DFT results

crystal  symmetry  case  theory  remark  result
zinc-blende BeSe  F-43m  Pt substituting for Be, 1 in 27  PBEsol  -  total magnetic moment per cell 2 Bohr magnetons; max. atomic spin moment ms 0.725 Bohr magnetons
Ca2Ni3CuSi2  P3m1  (11-20) surface, 6.0 Å film  HSE06  -  E_vac − EF 3.66 eV
NbTa3Se8  P-3m1  -  r2SCAN+D3(BJ)  -  calculated density 7.958 g/cm³; average nearest-neighbor distance 2.590 Å; unit cell dimension a 6.970 Å; unit-cell parameter c 6.287 Å; average bond length from Ta to its 6 closest atoms 2.589 Å; average bond length from Nb to its 6 closest atoms 2.602 Å
BaAsF  Cmcm  (100) surface, 8.9 Å film  r2SCAN  doubtful  DOS within ~0.2 eV of EF 0.241 states/eV per atom
Zr6C2O(010) surface  Pnnm  11.3 Å film  HSE06  -  E_vac − EF 2.81 eV
GdSI  Pmmn  sheet, 1 layer  HSE06+D3(BJ)  -  ionization potential (IP) 7.27 eV
TaGe(001) surface  P2_13  10.2 Å film  HSE12  -  calculated band gap Eg 0.00 eV
CoI2O6  P2_1  substitutional N on the O site (site 1 of 6), 1 in 24  PBEsol  -  substitutional energy 3.31 eV
BiMnO3  Pnma  (001) surface, 10.8 Å film  r2SCAN  -  electron affinity (EA) 4.45 eV
Ni2Co3Si5  P4/mmm  -  HSE06  -  DOS within ~0.2 eV of EF 0.363 states/eV per atom
BiNiY  I-4m2  neutral antisite Y on the Bi sublattice, under +2% of biaxial strain in the (001) plane, 24-atom cell, from the pure elements  PET-OMat-S (machine-learned potential)  -  E_f 2.44 eV
chalcopyrite silver indium diselenide  I-42d  substitutional Ni on the Ag site, 1 in 8  r2SCAN  -  substitutional energy 0.50 eV
CoIrLaP2  I-4m2  -  TM  doubtful: it includes the strain energy of another functional's geometry  formation enthalpy -0.99 eV atom⁻¹
Sn2Ag2La  I4/mmm  -  r2SCAN  -  formation enthalpy -0.48 eV atom⁻¹
GaAuMg2Sr  I4mm  -  HSE06  -  DOS within ~0.4 eV of EF 0.509 states/eV per atom
ScIrSn  P-62m  (10-10) surface, 6.5 Å film  r2SCAN+D3(BJ)  -  DOS within ~0.2 eV of EF 0.624 states/eV per atom
AsNbO4  P2_1  substitutional Ge on the As site, 1 in 4  r2SCAN  -  total magnetic moment per cell 1 Bohr magnetons; max. atomic spin moment ms 0.150 Bohr magnetons
GaIn5Mg4  -  (001) film, about 14 Å thick (on the ordered crystal's own axes), with Al for the outermost In  LDA  -  E_vac − EF 4.02 eV
GaIn4P4Sb  Imm2  -  r2SCAN  without LO-TO splitting  maximum zone-center phonon frequency (no LO-TO splitting) 333 cm-1
Cu3Ag2Co  P-3m1  -  r2SCAN  without LO-TO splitting  maximum zone-center phonon frequency (no LO-TO splitting) 254 cm-1
Sn2Pt3Pd5Zr8Ge2Si4  Cm  -  PBEsol  -  conduction-band effective mass 0.71 m0
AlFeGe(001) surface  P4/nmm  16.4 Å film  r2SCAN  -  DOS within ~0.2 eV of EF 0.481 states/eV per atom
Sn6GaIn8(0001) surface  R-3  12.7 Å film  HISS  -  E_vac − EF 4.07 eV
GaNiRuMg(110) surface  F-43m  4.2 Å film  r2SCAN+rVV10  -  E_surf 1.75 J m⁻²